Simulation summary

* intermetallic Y$_{3}$Ag$_{2}$Al$_{7}$ (space group R$\bar{3}$m, rhombohedral): r2SCAN+D3(BJ)+SOC enthalpy of formation -0.5 eV per atom
* iron cobalt silicide (Fe$_{3}$Co$_{4}$Si) (space group I4/mmm, tetragonal), neutral silicon vacancy (VSi), simulation box of 32 atoms: r2SCAN average outward movement of the atoms coordinating the defect site -0.004 Å, maximum displacement of a host atom from its unrelaxed position 0.038 Å
* Al4CO4 (space group Cmc21), Ag substituting for Al (site 1 of 3), 1 in 24: evGW@r2SCAN (remark: doubtful) calculated largest energy gap near the Fermi level 3.094 eV
* WNb$_{2}$Se$_{2}$Te$_{4}$ (space group P3m1, trigonal), neutral tungsten antisite on the tellurium site (WTe) (site 4 of 4), 36-atom simulation cell, with respect to the elemental phases: HSE06 (remark: doubtful: it includes the strain energy of another functional's geometry) formation energy E$_{f}$ 3.6 eV